DFT results

## wurtzite gallium monoarsenide, (11-20) surface, slab thickness = 10.0 Å
HSE06@PBE results
calculated band gap: 1.80 eV
lab value: bulk GaAs (F-43m): band gap = 1.42 eV (300 K, bulk)